Calculations on the aqueous species Co(C5HF6O2)(H2O)4⁺ (octahedral, quartet, ligand bound by 2 carbonyl O; ligand, in any protonation state: hexafluoroacetylacetonate) with B3LYP-D4/C-PCM with no outer waters yield a highest vibrational wavenumber in the harmonic approximation of 3827 cm^-1.

Calculations on [WOF2(OH)3]2− in water (spin-1/2 octahedral complex) with B3LYP-D4/C-PCM with no outer waters yield a highest vibrational wavenumber in the harmonic approximation of 3778 cm^-1.

With B3LYP-D4/C-PCM with no outer waters, we obtain for the aqueous species Sc(H3SiO4)(OH)(H2O)4⁺ (octahedral, singlet, ligand bound by 1 O, protonated at O ×3; ligand, in any protonation state: silicate) (remark: a structure keeps a stray imaginary mode) a highest vibrational wavenumber in the harmonic approximation of 3838 cm^-1.

With B3LYP-D4/C-PCM with no outer waters, we obtain for the aqueous species Mn(C2O4)(OH)(H2O)3⁻ (octahedral, sextet, ligand bound by 2 carboxyl O; ligand, in any protonation state: oxalate) a highest vibrational wavenumber in the harmonic approximation of 3837 cm^-1.

With B3LYP-D4/C-PCM with no outer waters, we obtain for the aqueous species HgBr(H2O)4⁺ (distorted square-based pyramidal, singlet spin state) a highest vibrational wavenumber in the harmonic approximation of 3832 cm^-1.

Calculations on the uncharged aqueous species [Mg(C2H4NO2)(OH)(H2O)3] (octahedral, singlet, ligand bound by 1 amine N and 1 carboxyl O; ligand, in any protonation state: glycinate) with B3LYP-D4/C-PCM with no outer waters yield a highest vibrational wavenumber in the harmonic approximation of 3840 cm^-1.

With B3LYP-D4/C-PCM with no outer waters, we obtain for [Ca(C6H5O7)(OH)(H2O)3]2− in water (distorted capped trigonal prismatic, singlet, ligand bound by 1 alcohol OH and 2 carboxyl O, protonated at coordinated alcohol O; ligand, in any protonation state: citrate) a highest vibrational wavenumber in the harmonic approximation of 3856 cm^-1.

With B3LYP-D4/C-PCM with no outer waters, we obtain for the aqueous species Cd(C2H8N2)2(H2O)2²⁺ (distorted octahedral, singlet, ligand bound by 4 amine N; ligand, in any protonation state: ethylenediamine) a highest vibrational wavenumber in the harmonic approximation of 3839 cm^-1.

Calculations on the aqueous species La(C6H4O2)2(H2O)5⁻ (distorted capped square antiprismatic, singlet, ligand bound by 4 phenolic O; ligand, in any protonation state: catecholate) with B3LYP-D4/C-PCM with no outer waters yield a highest vibrational wavenumber in the harmonic approximation of 3816 cm^-1.

Calculations on the aqueous species Y(C2H4NO2)2(H2O)4⁺ (dodecahedral, singlet, ligand bound by 2 amine N and 2 carboxyl O; ligand, in any protonation state: glycinate) with B3LYP-D4/C-PCM with no outer waters yield a highest vibrational wavenumber in the harmonic approximation of 3841 cm^-1.

With B3LYP-D4/C-PCM with no outer waters, we obtain for the aqueous species Cr(SO4)2(H2O)4⁻ (octahedral, quartet, ligand bound by 2 sulfuryl O; ligand, in any protonation state: sulfate) a highest vibrational wavenumber in the harmonic approximation of 3772 cm^-1.

With B3LYP-D4/C-PCM with no outer waters, we obtain for the uncharged aqueous species [VO(C4H4O6)(H2O)3] (distorted octahedral, doublet, ligand bound by 1 alcohol O and 1 carboxyl O, protonated at alcohol O and carboxyl O; ligand, in any protonation state: L-tartrate) a highest vibrational wavenumber in the harmonic approximation of 3813 cm^-1.

With B3LYP-D4/C-PCM with no outer waters, we obtain for the uncharged aqueous species [Al(C2H4NO2)3] (octahedral, singlet, ligand bound by 3 amine N and 3 carboxyl O; ligand, in any protonation state: glycinate) a highest vibrational wavenumber in the harmonic approximation of 3542 cm^-1.

With B3LYP-D4/C-PCM with no outer waters, we obtain for the aqueous species TeO(C2HO4)2(OH)3⁻ (octahedral, singlet, ligand bound by 2 carboxyl O, protonated at carboxyl O ×2; ligand, in any protonation state: oxalate) a highest vibrational wavenumber in the harmonic approximation of 3719 cm^-1.

Calculations on the uncharged aqueous species [Te(H3SiO4)(OH)3] (seesaw, singlet, ligand bound by 1 O, protonated at O ×3; ligand, in any protonation state: silicate) with B3LYP-D4/C-PCM with no outer waters yield a highest vibrational wavenumber in the harmonic approximation of 3813 cm^-1.

With B3LYP-D4/C-PCM with no outer waters, we obtain for [WO3(C9H6NO)(OH)]2− in water (distorted octahedral, singlet, ligand bound by 1 phenolic O and 1 ring N; ligand, in any protonation state: 8-hydroxyquinolinate) a highest vibrational wavenumber in the harmonic approximation of 3823 cm^-1.

With B3LYP-D4/C-PCM with no outer waters, we obtain for the aqueous species Sr(C2H7O7P2)(H2O)7⁺ (capped square antiprismatic, singlet, ligand bound by 2 phosphoryl O, protonated at alcohol O and phosphoryl O ×3; ligand, in any protonation state: 1-hydroxyethane-1,1-diphosphonate) a highest vibrational wavenumber in the harmonic approximation of 3852 cm^-1.

With B3LYP-D4/C-PCM with no outer waters, we obtain for the aqueous species Mo(C3H2O4)(H2O)4⁺ (octahedral, quartet, ligand bound by 2 carboxyl O; ligand, in any protonation state: malonate) a highest vibrational wavenumber in the harmonic approximation of 3796 cm^-1.

Calculations on aqueous [Ru(C2H3N3)2(H2O)4]²⁺ (octahedral, singlet, ligand bound by 2 ring N, protonated at ring N ×2; ligand, in any protonation state: 1,2,4-triazole) with B3LYP-D4/C-PCM with no outer waters yield a highest vibrational wavenumber in the harmonic approximation of 3814 cm^-1.